{"compound": "Au2In3", "space_group": "P-3m1", "method": "LDA", "lowest optical phonon at the zone centre (negative if imaginary) [cm⁻¹]": 48.91}
{"compound": "SnTi2S6", "space_group": "C2/m", "system": "lattice fixed to that of SnTi2Se6", "method": "rVV10", "lowest optical phonon at the zone centre (negative if imaginary) [cm⁻¹]": -34.67}